Computed values

Within r2SCAN, Ba5Mn4MoO15 (Cmmm, No. 65) is found to have a largest spin moment on one atom of 3.560 μB.
Within PBE+U, Bi6Fe2Ti3O18 (Cm) is found to have a largest spin moment on one atom of 4.320 μB.